{"formula": "tetragonal (P42/nmc) Hf0.5Zr0.5O2 doped with 9.38 at.% Ge (cation basis)", "case": "stress-free, one quasi-random Zr15Hf14Ge3O64 cell", "xc": "PBEsol", "remark": "the same calculation in r2SCAN+rVV10 missed its lab check; functionals disagree widely", "mean static dielectric constant at fixed strain": 49.5, "smallest eigenvalue of the static εr tensor at zero strain change": 19.8, "intermediate principal component of the static permittivity tensor (clamped)": 50.5, "ε_max^S (static, largest principal value)": 78.2}